- aqueous [Ga(C6H19N4)(OH)(H2O)2]³⁺, octahedral, singlet, ligand bound by 3 amine N, protonated at amine N; ligand, in any protonation state: triethylenetetramine: B3LYP-D4/C-PCM with 12 explicit outer waters mean Ga–N_amine distance 2.125 Å, average Ga–OH bond length 1.894 Å, d_avg(Ga–OH₂) 2.060 Å, number of hydrogen bonds accepted from the solute by outer-shell water molecules 10, number of H-bonds accepted by the solute from the outer waters 1